Calculated properties

1. Ta(NH<sub>3</sub>)Br<sub>3</sub>* → Ta(NH<sub>3</sub>)Br<sub>2</sub>* + Br* on the N-terminated ε-TaN(10-11) surface: rev-vdW-DF2 Ta-Br bond length in the transition state (breaking bond) 3.39 angstrom, magnitude of the TS imaginary frequency with the slab atoms held fixed 67 cm^-1, transition-state net Bader charge of the adsorbate -0.19 e, E<sub>ZPE</sub>(TS) − E<sub>ZPE</sub>(IS) -0.02 eV